With GGA-PBEsol, we obtain for MgCd2Sc6Pb3 [No. 12] (remark: without LO-TO splitting) an ω_max(Γ) of 268 cm⁻¹.
Calculations on Ba2CdSeO6 [No. 225] with PBEsol+D3(BJ) yield a volume per atom of 13.3 Å^3/atom.